DFT results

LiC (space group Immm, no. 71), neutral $\mathrm{Li_{C}}$ defect, 32-atom cell by DFT (PBE) → total magnetic moment per cell 1 μ_B, largest atomic spin magnetic moment 0.382 μ_B
BN (space group P$\bar{6}$m2, no. 187), neutral $\mathrm{v_{N}}$ defect (site 2 of 2), 36-atom cell by DFT (LDA) (remark: doubtful: the moment doesn't fit the electron count, so bands are partly filled on this k-mesh) → total magnetic moment per cell 0.800 μ_B, largest atomic spin magnetic moment 0.037 μ_B
PbZr$_{3}$O$_{4}$F$_{6}$ (space group Fm$\bar{3}$m, no. 225), neutral $\mathrm{O_{i}}$ defect, 28-atom cell by DFT (PBEsol) (remark: doubtful: the moment doesn't fit the electron count, so bands are partly filled on this k-mesh) → total magnetic moment per cell 1.807 μ_B, largest atomic spin magnetic moment 1.211 μ_B
CaCdC$_{2}$O$_{6}$ (space group R$\bar{3}$, no. 148), $\mathrm{B_{C}}$ defect, 1 in 8 by DFT (PBEsol) → total magnetic moment per cell 0.999 μ_B, largest atomic spin magnetic moment 0.184 μ_B
ordered GaSe$_{0.5}$S$_{0.5}$ (space group P$\bar{6}$m2, no. 187), neutral $\mathrm{F_{i}}$ defect, 32-atom cell by PBE+D3(BJ) (remark: doubtful) → total magnetic moment per cell 0.214 μ_B, largest atomic spin magnetic moment 0.021 μ_B
Y2CN3Br (space group Cmmm), O substituting for N (next to 4 Y), 1 in 12 by DFT (PBE) (remark: doubtful: the moment doesn't fit the electron count, so bands are partly filled on this k-mesh) → total magnetic moment per cell 0.543 μ_B, largest atomic spin magnetic moment 0.042 μ_B
GaY2N3 (space group P3m1), neutral Y vacancy (site 2 of 2), 24-atom cell by DFT (PBEsol) → total magnetic moment per cell 3 μ_B, largest atomic spin magnetic moment 0.456 μ_B
NiO (space group R-3m), Fe substituting for Ni, 1 in 14 by DFT (PBE) (remark: doubtful: the moment doesn't fit the electron count, so bands are partly filled on this k-mesh) → total magnetic moment per cell 2.388 μ_B, largest atomic spin magnetic moment 3.389 μ_B
SnS$_{2}$ (space group I4$_{1}$/amd, no. 141), $\mathrm{N_{S}}$ defect, 1 in 16 by DFT (PBE) → total magnetic moment per cell 0.998 μ_B, largest atomic spin magnetic moment 0.538 μ_B
scheelite LaNbO$_{4}$, neutral $\mathrm{Nb_{i}}$ defect, 24-atom cell by DFT (r2SCAN) → total magnetic moment per cell 1 μ_B, largest atomic spin magnetic moment 0.404 μ_B
ordered Ga$_{0.5}$Al$_{1.5}$O$_{3}$ (space group R3, no. 146), $\mathrm{Zn_{Ga}}$ defect, 1 in 4 by DFT (PBE) → total magnetic moment per cell 1 μ_B, largest atomic spin magnetic moment 0.108 μ_B
AsSbSe$_{3}$ (space group Pnma, no. 62), neutral $\mathrm{v_{As}}$ defect, 40-atom cell by DFT (LDA) (remark: doubtful: the moment doesn't fit the electron count, so bands are partly filled on this k-mesh) → total magnetic moment per cell 0.641 μ_B, largest atomic spin magnetic moment 0.182 μ_B
Sc$_{3}$InAl$_{2}$N$_{6}$ (space group P3m1, no. 156), neutral $\mathrm{v_{Sc}}$ defect (site 3 of 3), 48-atom cell by DFT (PBE) (remark: doubtful: the moment doesn't fit the electron count, so bands are partly filled on this k-mesh) → total magnetic moment per cell 1.185 μ_B, largest atomic spin magnetic moment 0.216 μ_B
ordered Si$_{0.5}$Ge$_{2.5}$N$_{4}$ (space group Pm, no. 6), neutral $\mathrm{v_{Ge}}$ defect (site 3 of 5), 28-atom cell by DFT (PBE) → total magnetic moment per cell 4.001 μ_B, largest atomic spin magnetic moment 0.604 μ_B
YSc2InN4 (space group R-3m), neutral In vacancy, 32-atom cell by DFT (PBEsol) (remark: doubtful) → total magnetic moment per cell 0.205 μ_B, largest atomic spin magnetic moment 0.017 μ_B
GeSi15 (space group P3m1), P substituting for Si (site 1 of 15), 1 in 45 by DFT (LDA) (remark: doubtful) → total magnetic moment per cell 0.006 μ_B, largest atomic spin magnetic moment 0.000 μ_B
ordered AlAs$_{0.75}$P$_{0.25}$ (space group P$\bar{4}$3m, no. 215), neutral $\mathrm{v_{Al}}$ defect, 32-atom cell by TPSS (remark: doubtful: the moment doesn't fit the electron count, so bands are partly filled on this k-mesh) → total magnetic moment per cell 1.914 μ_B, largest atomic spin magnetic moment 0.219 μ_B
ordered Sn$_{0.25}$Ge$_{0.625}$Si$_{0.125}$ (space group P3m1, no. 156), $\mathrm{In_{Sn}}$ defect (next to 1 Ge and 3 Si), 25% In by DFT (r2SCAN) (remark: doubtful: the smearing may have much effect on the result) → total magnetic moment per cell 0.195 μ_B, largest atomic spin magnetic moment 0.026 μ_B
ordered In$_{0.75}$Ga$_{0.25}$Se (space group P3m1, no. 156), $\mathrm{Cl_{Se}}$ defect (site 1 of 4), 1 in 16 by DFT (LDA) (remark: doubtful) → total magnetic moment per cell 0.415 μ_B, largest atomic spin magnetic moment 0.027 μ_B
ordered Ge$_{1.5}$Si$_{1.5}$N$_{4}$ (space group Pm, no. 6), $\mathrm{Sb_{Ge}}$ defect (site 2 of 3), 1 in 6 by PBE+D3(BJ) (remark: doubtful) → total magnetic moment per cell 0.500 μ_B, largest atomic spin magnetic moment 0.075 μ_B
ordered ZnS$_{0.6}$Se$_{0.4}$ (space group I$\bar{4}$m2, no. 119), $\mathrm{Bi_{Zn}}$ defect (next to 4 S), 1 in 25 by r2SCAN+D3(BJ)-ATM → total magnetic moment per cell 1 μ_B, largest atomic spin magnetic moment 0.217 μ_B
FeBr$_{3}$ (space group R$\bar{3}$, no. 148), neutral $\mathrm{v_{Fe}}$ defect, 32-atom cell by rev-vdW-DF2 → total magnetic moment per cell 7.999 μ_B, largest atomic spin magnetic moment 3.581 μ_B
ZnSiO3 (space group R32), Fe substituting for Si, 1 in 8 by DFT (LDA) → total magnetic moment per cell 3.997 μ_B, largest atomic spin magnetic moment 3.226 μ_B
Ba$_{2}$SrO$_{3}$ (space group P$\bar{3}$m1, no. 164), neutral $\mathrm{Cu_{i}}$ defect, 24-atom cell by DFT (PBE) (remark: doubtful) → total magnetic moment per cell 0.103 μ_B, largest atomic spin magnetic moment 0.002 μ_B